| compound | symmetry | theory | remark | C33 [GPa] | C44 [GPa] | C66 [GPa] | expt. |
|---|---|---|---|---|---|---|---|
| Fe3Al2Si3O12 | #230 | PBE0 | - | 304 | 86.4 | 86.4 | C44 94.4 GPa (almandine garnet, single crystal, 293 K, natural garnet) |
| hexagonal close-packed terbium | - | r2SCAN0 | perhaps far from converged in the k-mesh | 96.3 | 31.5 | 32.3 | C33 74.4 GPa (hexagonal, single crystal, 298 K), C44 21.75 GPa (α, close-packed hexagonal, single crystal, 300 K) |
| Ca4Al6WO16 | #217 | LAK | - | 117 | 57.9 | 57.9 | - |
| L12 Cu3Au | - | PBE+D3 | - | 211 | 83.2 | 83.2 | C44 66.3 GPa (fcc, single crystal, ordered) |
| B1 rubidium fluoride | - | revTPSS | - | 49.5 | 11.1 | 11.1 | C44 9.6 GPa (rocksalt, low-temperature limit) |
| RbTi2(PO4)3 | #167 | BEEF-vdW | - | 213 | 76.1 | 48.6 | - |
| hcp technetium | #194 | rVV10 | - | 525 | 120 | 122 | - |
| LaRu4P12 | Im-3 | MS2 | - | 312 | 111 | 111 | - |
| germanium-I | - | PBEsol | - | 115 | 59.9 | 59.9 | C44 68 GPa (cubic) |
| AlB2-type vanadium diboride | - | revTPSS | - | 518 | 252 | 298 | - |
| Cr2GaC (chromium gallium carbide) | #194 | rVV10 | - | 305 | 120 | 110 | - |
| rock-salt calcium telluride | - | rev-vdW-DF2 | - | 92.5 | 19.2 | 19.2 | - |